| Formula | Space group | Functional | Remark | Highest Γ-point phonon frequency [cm⁻¹] |
|---|---|---|---|---|
| Cu3VO6 | Cmc21 | r²SCAN | without LO-TO splitting | 940 |
| barium tetragermanate-type BaSi4O9 | P321, trigonal | r²SCAN | without LO-TO splitting | 1075 |
| dolomite-type SrSn(BO3)2 | - | r²SCAN | without LO-TO splitting | 1241 |
| Sr2HfS4 | Pbam | HSEsol | without LO-TO splitting | 342 |
| alpha-quartz-type boron arsenate | - | r²SCAN | without LO-TO splitting | 1115 |
| ordered Hf0.5Ti0.5O2 | P2_12_12, orthorhombic | HSE06 | without LO-TO splitting | 810 |
| CuMg2AlSe4 | Pmn21 | r²SCAN | without LO-TO splitting | 364 |
| SrZrTeO6 | P312, trigonal | r²SCAN | without LO-TO splitting | 695 |
| gamma-calcium orthogermanate | - | r²SCAN | without LO-TO splitting | 753 |
| tribarium silicate (Ba3SiO5) | I4/mcm, tetragonal | r²SCAN | without LO-TO splitting | 899 |
| Ag2Te4O11 | P-1 | r²SCAN | without LO-TO splitting | 776 |
| Mg4Mo2O9 | C2/c, monoclinic | r²SCAN | without LO-TO splitting | 803 |